According to r²SCAN+rVV10, polar orthorhombic (Pca21) Hf0.75Zr0.25O2 with Ca on 3.12% of the cation sites and compensating vacancies on 1.56% of the O sites (stress-free, one quasi-random Hf23Zr8CaO63 cell, single domain, axis 1 the long one and 3 along the polarization as counted from fluorite) has a clamped-ion piezoelectric constant e33 of 0.59 C/m², an internal-strain part of the piezoelectric constant e33 of -1.95 C/m² and a clamped-ion elastic constant C33 of 436 GPa.